formula  symmetry  system  method  remark  result  expt.
Mo4S5TeSe2  Pm  -  PBE+D3(BJ)  doubtful  electron effective mass m* 0.83 mₑ  -
VFeCo2N  Pmmm  -  MACE-MPA-0 (machine-learned potential)  -  atomic volume 10.5 Å^3/atom  -
elemental silver  -  neutral vacancy (V_Ag), 27-atom cell, from the pure elements  PET-OMAD-S (machine-learned potential)  -  defect formation enthalpy ΔH_f 1.00 eV  Ag (fcc, Fm-3m): vacancy formation energy = 1.1 eV
Ga2Se3  R-3c  -  WC  -  density of states at the Fermi level 0.020 states/eV per atom  -
PbVO3  P4mm  N at the O position (N_O) (1-fold site), 1 in 18  DFT-PBE  -  calculated max. energy gap near E_F 0.420 eV; calculated E_LUMO − E_HOMO 0.254 eV  -
Na3Au  Fm-3m  -  DFT-PBE  -  formation energy from the elements -0.19 eV per atom  -
TiS  P63/mmc  (10-10) surface, 5.6 Å film  DFT-PBE  -  surface energy σ 0.87 J/m²  -
Ca3Ag3As2P  P-62m  -  DFT (LDA)  -  formation energy from the elements -0.86 eV per atom  -
NiCu  C2/m  -  DFT-PBEsol  -  lattice parameter a 7.821 Å; unit cell dimension b 3.510 Å; c-axis lattice parameter 4.970 Å; ρ_calc 9.400 g/cm³; average nearest-neighbor distance 2.451 Å; cell angle beta (conventional cell) 108.2 deg  -
Cu2InAlO4  R-3m  (11-20) surface, 6.1 Å film  DFT-PBE  -  electron affinity χ 4.26 eV  -
TaCo2Al  P4/mmm  (110) slab, 3.9 Å film  DFT-PBEsol  -  density of states N(E) averaged over approximately E_F ± 0.2 eV 1.015 states/eV per atom  -
zinc dichloride  R-3m  two-dimensional crystal, 2 layers  RPBE+D3+U  -  electron affinity χ 2.88 eV  -